DFT (r2SCAN) predicts that tetragonal Sc2Mg2Ru in I4/mmm, tetragonal has a real permittivity ε′ at 633 nm of -5.3 and an ε″(633 nm) of 20.